gas-phase dissociative ionization e⁻ + Ga(tBu)3 → Ga(tBu)2 + tBu⁺ + 2 e⁻ by PBE0-D3(BJ)//ωB97X-D3(BJ) (remark: not checked against measurements) → thermodynamic threshold energy at 0 K 9.10 eV
AlN(10$\bar{1}$0) surface with each top-layer Al capped by one NH$_2$ and each top-layer N by one H, band of the bend of NH bonded to Al and Si (mixed with the Al-N stretch of NH bonded to Al and Si; symmetric Si-C stretch of CH3 bonded to Si; the lower in wavenumber of 2 such; one mode per cell) at the reacting site after the step N-H* + SiMe3(NMe2) → N-SiMe3* + HNMe2, 0.9 nm² cell by PBEsol (remark: not checked against measurements; the product may have lower forms; less sure, as it couples to atoms that were held; rough, from few k-points) → infrared intensity per cell, sum of the two in-plane polarizations 84 km/mol
cubic rocksalt (B1) GaN with 8.33% dysprosium substitution on the cation sublattice, stress-free, one quasi-random Ga44Dy4N48 cell by PBEsol (remark: the same calculation in HSE06 missed its lab check; 4f levels left out) → calculated band gap (counting any defect levels) 0.58 eV
OH-functionalized 4H-SiC(0001) with one group on each top-layer Si atom, reaction O-H* + RuO4 → O-RuO3(OH)*, 0.98 nm² cell, gas at 10 Pa by transition-state theory on HSE06-D3(BJ)//r2SCAN+rVV10 (remark: r2SCAN+rVV10 missed its lab check on sticking probabilities; a higher saddle may lie on the way; an electron probably moves on adsorption; on the hexagonally stacked one of this polytype's two terraces; the path was followed in a higher electronic state; the product can fall back, so it assumes a further step that takes 1 s) → log10 of the net rate per site in s⁻¹ at 150 °C, ignoring competing reactions -25.7, log10 of the net rate per site in s⁻¹ at 250 °C, ignoring competing reactions -23.2, log10 of the net rate per site in s⁻¹ at 350 °C, ignoring competing reactions -21.5, log10 of the net rate per site in s⁻¹ at 450 °C, ignoring competing reactions -20.2
otherwise H-covered silicon(001)-2×1, strained by −3.0% in-plane, reaction Cl* + H* → HCl(g) (recombinative desorption) at neighbouring atoms of two dimers in one row (Si-Cl and Si-H), 2.22 nm² cell by transition-state theory on rev-vdW-DF2//r2SCAN+rVV10 (remark: r2SCAN+rVV10 missed its lab check on barriers; a state with two lone dangling bonds may have a lower, spin-polarized form; the products lie above the transition state; the saddle may be that of another motion) → log10 k (k in s⁻¹) at 400 °C -6.4, log10 k (k in s⁻¹) at 600 °C -1.6, log10 k (k in s⁻¹) at 800 °C 1.5, log10 k (k in s⁻¹) at 1000 °C 3.5
gaseous Sn(SiH3), name: (silyl)tin by ωB97M-V//ωB97X-D3(BJ) → energy change on structural relaxation of the cation after vertical ionization -0.10 eV, E(anion//anion) − E(anion//neutral) -0.09 eV
monoclinic HfO2 (P21/c), Mn on Hf's site, charge 0, spin 3/2, about C1 symmetry, nucleus: O with 1 Mn at 1.93 Å and 2 Hf at 2.14 to 2.19 Å, 1.93 Å from the atom with the most spin by r2SCAN on HSE06 geometries (remark: in a test radical the isotropic part was over 25% off the all-electron value) → isotropic part of the ¹⁷O hyperfine tensor -0.30 MHz, axial component of the ¹⁷O hyperfine tensor, (A∥ − A$_{iso}$)/2 3.95 MHz
Be1 Pd2 (I4/mmm, tetragonal) by r2SCAN (remark: not checked against measurements) → ballistic conductance per unit area across the (001) plane 0.756 ×10¹⁵ S/m², ballistic conductance per unit area across the (100) plane 0.852 ×10¹⁵ S/m², ballistic conductance per unit area across the (110) plane 0.848 ×10¹⁵ S/m², ballistic conductance per unit area across the (101) plane 0.829 ×10¹⁵ S/m², ballistic conductance per unit area across the (111) plane 0.851 ×10¹⁵ S/m², direction-averaged specific Sharvin conductance 0.825 ×10¹⁵ S/m²
Cl on S's site in free-standing monolayer WSSe (Janus 2H) by HSE06 → stable charge state at midgap Fermi level 1 e, most positive stable charge state 1 e, lowest accessible stable charge state q 0.00 e
HF$_2$⁻ attack on a SiH$_3$-SnH$_3$ cluster representing SiGeSn with Si–Sn bond rupture in aqueous medium, 3 further explicit waters, etchant at 1 mol/L, associative path by ωB97M-V/SMD//B3LYP-D4 (remark: this method missed its lab check; no saddle was found, so a constrained structure stands in for it) → Gibbs free energy of TS2 (Si–Sn bond cleavage) relative to the separated reactants at 25 °C 45.1 kJ mol⁻¹
gaseous SiMeF2, name: difluoro(methyl)silicon by ωB97M-V//ωB97X-D3(BJ) → Si-centred 3p character of the orbital holding the additional electron in the structurally relaxed anion 41 %, Si-centred 3s character of the orbital holding the additional electron in the structurally relaxed anion 28 %, F-centred 2p character of the orbital holding the additional electron in the structurally relaxed anion 10 %, C-centred 2p character of the orbital holding the additional electron in the structurally relaxed anion 9 %, excess-electron MO fraction outside the free atoms' occupied AO shells (optimized anion) 6 %, root-mean-square radius of the excess electron's orbital at the optimized anion geometry 1.8 Å
wurtzite AlN with Yb on 4.17% of the cation sites, stress-free, one quasi-random Al46Yb2N48 cell by LDA → longitudinal acoustic velocity along c (open circuit) 10.03 km s⁻¹
Lu-doped wurtzite Al$_{0.75}$Sc$_{0.25}$N with Lu on 12.5% of cation sites, stress-free, one quasi-random Al30Sc12Lu6N48 cell by PBEsol (remark: the same calculation in HSE06 missed its lab check) → calculated band gap (counting any defect levels) 3.15 eV
RuAl (ruthenium monoaluminide) (Pm$\bar{3}$m, cubic), step along [011] on the Al-terminated (100) surface, unreconstructed, one layer high, from the vicinal (5 -1 1) surface with terraces 10.5 Å wide, second lowest-energy edge termination in PBEsol at midway chemical potentials, whose least coordinated atom is Al with 4 neighbours, with 1 more Al atom per period than the crystal and its terraces would have by PBEsol (remark: the same calculation in r2SCAN+rVV10 missed its lab check) → step-edge formation energy per repeat (Δμ at the centre of the window between the elemental limits) 1887 meV, step line energy at the midpoint of the chemical potential range bounded by the pure elements 448.1 meV/Å, step formation energy per period in the Ru-rich limit (μ_Ru of pure Ru) 2501 meV, step formation energy per period in the Al-rich limit (μ_Al of pure Al) 1273 meV
alpha-quartz SiO2 (P3221), C on O's site, charge -1, spin 1/2, about C1 symmetry, nucleus: O with 2 Si at 1.59 to 1.65 Å, 2.82 Å from the atom with the most spin by r2SCAN on HSE06 geometries → ¹⁷O quadrupolar coupling constant C$_Q$ -4.78 MHz, spin density integrated over the atom's Voronoi cell 0.025 electrons
amorphous Si$_3$N$_4$ film surface with NH$_2$ and NH site densities of 4.3 and 4.3 nm⁻², respectively, reaction N-H* + MoO2Cl2 → N-MoO2Cl* + HCl at a full inhibitor layer of hexafluoroacetylacetone (enol) (bound by Hhfac + NH2* → C5HO2F6* + NH3; 1.7 per nm²), 1.16 nm² cell by r2SCAN+rVV10 (remark: one patch of a glass that a learned potential made; the slab has a lower form) → reacting Mo···N separation at the transition state 2.02 Å, reacting N···H separation at the transition state 1.55 Å, reacting Mo···Cl separation at the transition state 3.11 Å, reacting H···Cl separation at the transition state 1.41 Å
N at the Σ13 (431)[$\bar{1}$11] STGB in fcc Cu, substituting for Cu on the boundary plane, one solute atom per 0.98 nm² by r2SCAN (remark: this method missed its lab check; the solute relaxes over 1 Å off that site) → ΔE$_{seg}$ from a bulk Cu interstitial site (negative = attractive) -0.72 eV
clean W(110) surface, reaction SiMe3Cl → SiC3H9* + Cl* (SiMe3Cl = chlorotrimethylsilane), 1.13 nm² cell, gas at 10 Pa by transition-state theory on optB88-vdW//r2SCAN+rVV10 (remark: r2SCAN+rVV10 missed its lab check on sticking probabilities; with estimated vibrations) → log10 of the net rate per site in s⁻¹ at 150 °C, ignoring competing reactions 1.4, log10 of the net rate per site in s⁻¹ at 250 °C, ignoring competing reactions 1.2, log10 of the net rate per site in s⁻¹ at 350 °C, ignoring competing reactions 0.9, log10 of the net rate per site in s⁻¹ at 450 °C, ignoring competing reactions -0.6
a-HfO$_2$ on a-Al$_2$O$_3$, model's 6 O atoms bonded to four Al in the amorphous Al2O3 in a stack by PBEsol on HSE06 geometries (remark: atoms' shifts narrowly missed their lab check; one small model of the interface; the band offset between the layers probably has the wrong sign) → mean O 1s chemical shift (initial state) from the average binding energy in the bulk-like region of the amorphous HfO$_2$ 0.23 eV, minimum O 1s binding-energy shift in the initial-state approximation, referenced to the mean line inside the amorphous HfO$_2$ layer -0.15 eV, maximum O 1s binding-energy shift in the initial-state approximation, referenced to the mean in the amorphous HfO$_2$ interior 0.63 eV
the reaction Ti(NH3)I4* → TiI4* + NH3* on N/Ti-terminated TiN(100) by optB88-vdW//rev-vdW-DF2 (remark: this method puts whole depositions too far uphill; an adsorbed state has a lower form, perhaps behind a barrier) → surface reaction energy ΔE, each adsorbate in its own cell 1.78 eV
oxygen vacancy (V_O) in the vicinity of the GeO$_2$/Ge(001) interface, 1.5 Å into the amorphous GeO2 from interface 1, at a site bonded to 2 Ge, Fermi level at the VBM of Ge, against O2 molecules by HISS (remark: one site in one model; not checked against measurements) → formation energy for a defect charge of 0 3.07 eV
glassy MgSiO$_3$, reaction Si-O + HF → Si-F + H-O of one molecule with one Si-O bond, at one 1.62 Å bond picked as typical, with the attacked Si bonded to 4 O, and the leaving O to 1 Si and 2 Mg at angles of 98° and 130° to the bond by PBE0-D3(BJ) on r2SCAN+rVV10 geometries (remark: the same calculation in r2SCAN+rVV10 missed its lab check on reaction energies; a learned potential made the glass; other bonds change too; the search is unsure in glasses with a metal) → reaction energy ΔE referenced to the isolated molecule and the bare glass, negative if favorable -0.04 eV
the gas-phase protolysis SiH2I2 + HCOOH → SiHI2OCHO + H2 by transition-state theory with Eckart tunneling on PBE0-D3(BJ)//ωB97X-D3(BJ) (remark: the same calculation in ωB97M-V missed its lab check on rates) → log10 k at 100 °C (high-pressure limit, k in cm³ molecule⁻¹ s⁻¹) -25.5, log10 k at 200 °C (high-pressure limit, k in cm³ molecule⁻¹ s⁻¹) -23.3, log10 k at 300 °C (high-pressure limit, k in cm³ molecule⁻¹ s⁻¹) -21.9, log10 k at 400 °C (high-pressure limit, k in cm³ molecule⁻¹ s⁻¹) -20.8
B substituting for Si at the Σ3 (112)[1-10] symmetric tilt grain boundary in fluorite CoSi2, 0.96 solute atoms per nm² by RPBE (remark: not checked against measurements) → ΔE$_{seg}$, most stable site, referenced to the like site in bulk CoSi$_2$ (negative for binding) -0.73 eV